Computed values

With the bands' velocities (r2SCAN, with PBEsol's spin-orbit correction), we obtain for Ga4HfTa4W (P4/m) (spin-orbit: if heavy) a r2SCAN plasma frequency of 3.40 eV.
With r2SCAN, we obtain for Cu3Pd2 (C2/m) a r2SCAN plasma frequency of 5.88 eV, a ρ(300 K) for 8 nm × 8 nm wire from r2SCAN of 12.6 uOhm cm, a r2SCAN electron-phonon resistivity at 77 K in the Ziman approximation of 0.44 uOhm cm, a Drude mean free time of electrons at 300 K from the r2SCAN functional of 50.5 fs, a phonon-limited (1/ρ)(dρ/dT) at T = 300 K from r2SCAN of 0.361 % per K and a resistivity ratio of the least conductive to the most conductive direction at the r2SCAN level of 1.53.
Calculations on Hf5MgN6 (C2/m) with r2SCAN yield a r2SCAN plasma frequency of 6.06 eV, a ρ(300 K) for 8 nm × 8 nm wire from r2SCAN of 34.0 uOhm cm, a r2SCAN electron-phonon resistivity at 77 K in the Ziman approximation of 2.71 uOhm cm, a Drude mean free time of electrons at 300 K from the r2SCAN functional of 6.0 fs, a phonon-limited TCR at 300 K of 0.423 % per K and a resistivity ratio of the least conductive to the most conductive direction at the r2SCAN level of 1.63.
With the bands' velocities (r2SCAN, with PBEsol's spin-orbit correction), we obtain for C2ScTa (R-3m) (spin-orbit: if heavy) a r2SCAN plasma frequency of 3.55 eV.